When LaMoN3 (P21/m) is calculated with r2SCAN, the electron band mass is 1.03 m₀.
When orthorhombic SrAuAg (#62) is calculated with HSE06, the DOS within ~0.4 eV of E_F is 0.294 states/eV per atom.